Simulation summary

ScSb3Se6 (space group R-3m) was studied in rev-vdW-DF2, where its ΔE relative to the R3m ordered structure (17% unlike pairs) equals 3.418 meV per atom.